First-principles data

the monocation [Ga(C4H4O4)(H2O)5]⁺ in water solution (octahedral, singlet, ligand bound by 1 carboxyl O; ligand, in any protonation state: succinate) was studied in B3LYP-D4/C-PCM with 12 explicit outer waters, where its mean coordination bond length ⟨Ga–O(carboxyl)⟩ equals 1.979 Å, its mean gallium–oxygen distance for inner-sphere water ligands equals 2.003 Å, its no. of H-bonds donated to outer H₂O equals 7 and its number of H-bonds accepted by the solute from the outer waters equals 7. Within B3LYP-D4/C-PCM with 12 explicit outer waters, the monocation [Ga(C3H5NO2S)(H2O)3]⁺ in water solution (octahedral, singlet, ligand bound by 1 amine N, 1 carboxyl O and 1 thiol S; ligand, in any protonation state: L-cysteinate) is found to have a mean coordination bond length ⟨Ga–O(carboxyl)⟩ of 2.048 Å, an average Ga–N(amine) bond length of 2.070 Å, a mean bond length from Ga to the ligand's thiol S of 2.384 Å, a mean gallium–oxygen distance for inner-sphere water ligands of 2.029 Å, a no. of H-bonds donated to outer H₂O of 8 and a number of H-bonds accepted by the solute from the outer waters of 5. the uncharged aqueous species [Ga(C2O4)(OH)(H2O)3] (octahedral, singlet, ligand bound by 2 carboxyl O; ligand, in any protonation state: oxalate) was studied in B3LYP-D4/C-PCM with 12 explicit outer waters, where its mean coordination bond length ⟨Ga–O(carboxyl)⟩ equals 1.998 Å, its mean Ga–O(hydroxido) bond length equals 1.901 Å, its mean gallium–oxygen distance for inner-sphere water ligands equals 2.043 Å, its no. of H-bonds donated to outer H₂O equals 6 and its number of H-bonds accepted by the solute from the outer waters equals 7. the monocation [Ga(C4H2O4)(H2O)4]⁺ in water solution (octahedral, singlet, ligand bound by 2 carboxyl O; ligand, in any protonation state: maleate) was studied in B3LYP-D4/C-PCM with 12 explicit outer waters, where its mean coordination bond length ⟨Ga–O(carboxyl)⟩ equals 1.946 Å, its mean gallium–oxygen distance for inner-sphere water ligands equals 2.005 Å, its no. of H-bonds donated to outer H₂O equals 8 and its number of H-bonds accepted by the solute from the outer waters equals 4.